First-principles data

Formula & Space group & System & Functional & Computed energy gap [eV] & experiment \\
\hline
B1 sodium fluoride & - & under 3 GPa pressure & B3LYP & 9.01 & NaF (Fm-3m) at ambient pressure: band gap = 11.0 eV \\
tetragonal GeSi3 & P-4m2 & (110) plane strained biaxially by +3.6%, remaining dimensions unchanged & PBE & 0.29 & - \\
wurtzite CdSe & P63mc & - & HSEsol & 1.48 & band gap = 1.7 eV (300 K) \\
zinc-blende indium phosphide & - & (001) plane strained biaxially by +1.5%, remaining dimensions unchanged & GW (G0W0@LDA) & 1.02 & unstrained InP (sphalerite, F-43m): band gap = 1.35 eV (at Γ) \\